DFT results

compound & symmetry & case & functional & remark & axial hyperfine parameter b of ⁹¹Zr (defined by A∥ = a + 2b) [MHz] \\
\hline
HfZrO$_4$ & Pc, no. 7 & Mn-on-Hf substitution, polar orthorhombic phase, Hf and Zr in alternate (001) planes, charge -2, spin 5/2, about C1 symmetry, nucleus: Zr with 7 O at 2.06 to 2.26 Å, 3.43 Å from the atom with the most spin & r2SCAN on HSE06 geometries & hardly checked against measurements for such a metal; the isotropic part lacks core polarization; in a test radical the isotropic part was over 25% off the all-electron value & -0.17 \\
monoclinic ZrO$_2$ & P2$_1$/c, no. 14 & Y-on-Zr substitution adjacent to an O vacancy defect, charge 0, spin 1/2, on the O site with 3 Zr at a mean 2.09 Å, about C1 symmetry, nucleus: Zr with 7 O at 2.06 to 2.27 Å, 3.4 Å from the atom with the most spin & PBEsol on HSE06 geometries & hardly checked against measurements for such a metal; the orbital term is left out, and may be large; the isotropic part lacks core polarization & -0.41 \\
α-Al$_2$O$_3$ & R$\bar{3}$c, no. 167 & F-on-O substitution adjacent to a Zr-on-Al substitution, charge -1, spin 1/2, about C1 symmetry, nucleus: Zr with 5 O at 2.06 to 2.37 Å and 1 F at 2.11 Å, part of the defect and with the most spin & r2SCAN on HSE06 geometries & hardly checked against measurements for such a metal; the orbital term is left out, and may be large; the isotropic part lacks core polarization; in a test radical the isotropic part was over 25% off the all-electron value & 20.4 \\
monoclinic HfO$_2$ & P2$_1$/c, no. 14 & S-on-O substitution adjacent to a Zr-on-Hf substitution, charge -1, spin 1/2, on the O site with 3 Hf at a mean 2.08 Å, about C1 symmetry, nucleus: Zr with 6 O at 2.18 to 2.28 Å and 1 S at 2.40 Å, part of the defect and with the most spin & PBEsol on HSE06 geometries & hardly checked against measurements for such a metal; the orbital term is left out, and may be large; the isotropic part lacks core polarization & 10.6 \\
tetragonal ZrSiO$_4$ & I4$_1$/amd, no. 141 & Al-on-Si substitution adjacent to a F-on-O substitution, charge -1, spin 1/2, about Cs symmetry, nucleus: Zr with 7 O at 2.16 to 2.34 Å and 1 F at 2.25 Å, with the most spin & HSE06 & hardly checked against measurements for such a metal; the orbital term is left out, and may be large; the isotropic part lacks core polarization & 27.9 \\
low quartz (SiO$_2$) & - & Ge-on-Si substitution adjacent to a Zr-on-Si substitution, charge -1, spin 1/2, about C1 symmetry, nucleus: Zr with 5 O at 1.92 to 2.57 Å, part of the defect, 3.15 Å from the atom with the most spin & r2SCAN on HSE06 geometries & a lower, rearranged state exists; the isotropic part lacks core polarization; in a test radical the isotropic part was over 25% off the all-electron value & -0.31 \\